DFT results

| Crystal | Symmetry | System | Functional | Remark | Result | experimental value |
|---|---|---|---|---|---|---|
| Bi₂CoGeO₆ | R3 | -2.25% biaxial strain in the (0001) plane, other dimensions held | DFT-LDA | - | average nearest-neighbour interatomic distance 1.978 Å; shortest center-to-vertex distance in the Ge coordination polyhedron 1.853 Å; longest center-to-vertex distance in the Ge coordination polyhedron 1.913 Å | - |
| Br₆Cs₅Rb | P2/m | - | WC | - | K0 18 GPa | - |
| Au₂CoNiSn₄ | C2/m | -1.5% biaxial strain in the (001) plane | r2SCAN meta-GGA | - | longest center-to-vertex distance in the Co coordination polyhedron 2.648 Å; lattice strain perpendicular to the (001) planes 1.819 % | - |
| Co₂Fe₄NiPt | Amm2 | - | EAM (force field) | doubtful: it relaxed to a cell whose proportions differ from the given one's by over 8% | lowest optical-branch frequency at the BZ center (negative for an imaginary mode) 108.8 cm-1 | - |
| IrPtTaW | Pmm2 | - | DFT-LDA | - | computed bandgap energy 0.00 eV | - |
| As₂Ba₂Ca | Cmc2₁ | +3.6% biaxial strain in the (001) plane | PBE+D3 | - | hole effective mass (harmonic mean over directions) 0.654 m_e | - |
| B₂NP | - | ultrathin sheet, -1.6% uniaxial strain along a shortest lattice vector | LAK | doubtful: the differences between the cells may be largely numerical noise or rounding | average electron effective mass 0.41 m_e | - |
| GeO₈Si₃ | C2 | -2.4% biaxial strain in the (100) plane, other dimensions held | rigid-ion Morse (force field) | - | E(ε) − E(0) 1.585 meV/atom; mean in-plane stress σ∥ (positive = tensile) -0.796 GPa | - |
| 3R-tungsten(IV) sulfide | R3m | - | PBE+D3(BJ) | - | computed bandgap energy 0.92 eV | optical gap 2.07 eV (3R) |
| CuS₂Zn | P3m1 | - | GGA-PBEsol | - | a-axis length 3.668 Å; c-axis lattice parameter 6.172 Å; theoretical density 4.457 g/cm³; average nearest-neighbour interatomic distance 2.259 Å; shortest center-to-vertex distance in the Zn coordination polyhedron 2.289 Å; longest center-to-vertex distance in the Zn coordination polyhedron 2.307 Å | - |
| lead zirconate titanate 50/50 | I4mm | -1% biaxial strain in the (001) plane | GGA-PBEsol | - | computed lowest direct band-gap energy E_dir 2.664 eV | - |
| Br₄CuSb | P2/m | - | PBEsol+D3 | - | E_f -0.64 eV/atom | - |
| NiAs-type nickel bismuthide | - | -1.6% biaxial strain in the (11-20) plane | GGA-PBEsol | - | cell volume per atom 18.6 Å³/atom | - |
| InN₄Sc₂Y | I4/mmm | - | r²SCAN+D3(BJ) | - | E_f -1.57 eV/atom | - |
| MoSe₄W | Pmmn | -4.5% uniaxial strain along [001] | PET-OMAD-S+D3(BJ) (machine-learned potential) | - | cell volume per atom 18.3 Å³/atom | - |
| PdIr3Ge2Si2 | Pm | - | GGA-PBEsol | - | DOS within ~0.2 eV of EF 0.264 states/eV per atom | - |
| Sn2ZrTiO6 | Pmm2 | -3% uniaxial strain along [010] | rev-vdW-DF2 | doubtful | average electron effective mass 0.32 m_e | - |
| Ge₄Si₃Sn | P3m1 | - | GFN1-xTB (tight binding) | - | cell volume per atom 24.3 Å³/atom | - |
| MoRu₆W | P6̄m2 | - | GGA-PBEsol | - | a-axis length 5.440 Å; c-axis lattice parameter 4.317 Å; theoretical density 13.30 g/cm³; average nearest-neighbour interatomic distance 2.669 Å | - |
| InO₄ScZn | R3m | +3% biaxial strain in the (0001) plane | GGA-PBEsol | - | cell volume per atom 13.0 Å³/atom | - |
| AgCuNiPd | Cm | - | DFT-LDA | - | DOS within ~0.2 eV of EF 0.929 states/eV per atom; mean carrier speed at the Fermi energy 2.725 10⁵ m/s; spin polarisation near the Fermi level -37.12 %; maximum spin magnetic moment on a single atom 0.246 Bohr magnetons | - |
| Al₃InO₆ | R3 | -2% biaxial strain in the (0001) plane | GGA-PBEsol | - | E(ε) − E(0) 12.66 meV/atom; mean in-plane stress σ∥ (positive = tensile) -10.63 GPa | - |
| CaCr₂F₁₀ | C2 | - | r2SCAN meta-GGA | - | maximum spin magnetic moment on a single atom 1.960 Bohr magnetons | - |
| NiPdPt₂Si₄ | Pm | - | PET-OMAD-S (machine-learned potential) | - | cell volume per atom 14.1 Å³/atom | - |
| AuMn₂Zn | P4/mmm | +2% uniaxial strain along [110] | DFT-LDA | - | DOS within ~0.4 eV of EF 0.768 states/eV per atom; maximum spin magnetic moment on a single atom 3.203 Bohr magnetons | - |
| HfSi₄V₃ | Pm | - | PET-OMAD-S (machine-learned potential) | - | E_f -0.55 eV/atom | - |
| nickel hexathiohypodiphosphate | C2/m | +1% biaxial strain in the (001) plane | r²SCAN+rVV10 | - | cell volume per atom 18.7 Å³/atom | - |
| BiSbS3 | - | sheet, +6% biaxial strain in its plane | SCAN | - | average electron effective mass 0.16 m_e | - |
| Zn2PBr | - | sheet | revPBE+SOC | doubtful | ionization energy 4.12 eV | - |
| WC-type tantalum(III) nitride | - | - | vdW-DF-cx | - | lowest optical-branch frequency at the BZ center (negative for an imaginary mode) 531.9 cm-1 | - |
| Hf₃S₅Se | - | ultrathin sheet | GGA-PBEsol | - | average electron effective mass 0.38 m_e | - |
| magnesium titanium trioxide | R3̄c | at 6 GPa | r2SCAN meta-GGA | - | computed bandgap energy 2.90 eV | MgTiO3 (R-3) at ambient pressure: band gap 3.7 eV (298 K) |